r²SCAN-D4//ωB97X-D3(BJ) run on dipolar dissociation (DD) channel e + HSCH₂CH₂SH → H⁻ + [HSCH₂CH₂S]⁺ + e (gas phase, rearranged cation), parent molecule: 1,2-ethanedithiol (remark: not checked against measurements) finished: thermochemical threshold Eth(0 K) = 9.42 eV
PBE0-D3(BJ) run on gas-phase reaction Fe(C5Me5)2 → Fe(C5Me5) + C5Me5 (remark: not checked against measurements; the functionals disagree widely) finished: bond dissociation enthalpy (BDE) at 298 K = 393.5 kJ mol⁻¹, ΔS of reaction at T = 298 K and p = 1 bar = 295 J/(mol K)
r²SCAN+rVV10 run on polar orthorhombic (Pca21) Hf0.5Zr0.5O2 with Sr on 6.25% of the cation sites and compensating vacancies on 3.12% of the O sites, (111) film at +2% biaxial strain, one quasi-random Hf15Zr15Sr2O62 cell, single domain, axis 1 the long one and 3 along the polarization as counted from fluorite (remark: not checked against measurements) finished: elastic tensor component C11 = 286 GPa, elastic tensor component C22 = 331 GPa, elastic tensor component C33 = 347 GPa, elastic tensor component C23 = 103 GPa, elastic tensor component C13 = 86 GPa, elastic tensor component C12 = 104 GPa
r²SCAN + Boltzmann transport with a constant relaxation time run on CaAu2Si2 [I4/mmm], r2SCAN structure (remark: this method missed its lab check on Hall coefficients for a constant mean free path) finished: ordinary RH (B ∥ a, B → 0, 295 K) = -0.272 ×10⁻¹⁰ m³/C, low-field ordinary Hall coefficient RH at 295 K for B ∥ c = -0.138 ×10⁻¹⁰ m³/C, directional mean of the ordinary Hall coefficient for ωcτ ≪ 1 at 295 K (RH < 0 for electrons) = -0.227 ×10⁻¹⁰ m³/C
r²SCAN+rVV10 run on trisilylamine adsorbed on Si(100)-(2×1), with one H on each dimer atom, molecular adsorbate, areal density 0.85 nm⁻² finished: d_min(Si_ads···H_surf), nonbonded = 2.85 Å
PBEsol on r²SCAN geometries run on Rh [Fm3̄m], Co impurity (remark: the same calculation in r2SCAN missed its lab check on differences between solutes) finished: equilibrium vacancy-mechanism diffusion activation energy Q, measured from its lowest-energy site = 3.92 eV
DD-PBE0 on HSE06 geometries run on α-quartz SiO₂ [P3₂21], Si-site As, charge 0, spin 1/2, about C2 symmetry, nucleus: Si with 4 O at 1.61 to 1.62 Å, 4.73 Å from the atom with the most spin, mean of 2 alike (remark: this charge is never the stable one) finished: local spin population from Voronoi analysis = 0.000 electrons
rev-vdW-DF2 run on the reaction CHCCH* → CHCC* + H* on Mo(111) finished: length of the breaking C-H bond in the transition state = 1.50 Å, absolute value of the transition-state imaginary frequency, frozen slab = 1020 1/cm, net atomic Bader charges summed over the adsorbate in the transition state = -1.83 e, zero-point energy correction to the forward activation energy = -0.16 eV